Computed values

Within DFT (r2SCAN), W2VGe3Si3 (space group #107) is found to have a unit-cell edge length a of 3.242 Å and a lattice parameter c of 23.96 Å.